HSE06+D3 predicts that C2H6Cl5SeTa in Cmc21 (biaxially strained by +1% in the (001) plane) has a calculated lowest direct band-gap energy E_dir of 3.332 eV and an orientationally averaged effective hole mass (harmonic average) of 5.380 m0.

PET-OMAD-S+D3(BJ) (machine-learned potential) predicts that ordered Ga0.8Al0.2P in R3m (biaxially strained by +2.4% in the (0001) plane, cell otherwise fixed) has a strain energy per atom of 14.04 meV atom⁻¹ and a mean in-plane stress (negative in compression) of 4.523 GPa.

MACE-MPA-0 (machine-learned potential) predicts that In4HgAs4Te in R3m has an E_f of -0.22 eV per atom.

GGA-PBEsol gives yttrium indium aluminum nitride (YIn2AlN4) in P4/mmm a calculated lowest direct band-gap energy E_dir of 0.336 eV.

r²SCAN+SOC predicts that ScAuGa intermetallic in P-62m (remark: doubtful: it includes the strain energy of another functional's geometry) has an E_f of -0.84 eV per atom.

HSE predicts that Hf5MnCo4 intermetallic in P4/mmm has a total magnetic moment per atom of 0.33 μ_B/atom.

HSE gives A-type Lu2O3 in P-3m1 a calculated E_gap of 5.59 eV. As measured, Lu2O3 (Ia-3) has a band gap of 5.5 eV.

r²SCAN+D3(BJ) gives CClN in Pmmn a calculated lowest direct band-gap energy E_dir of 6.337 eV.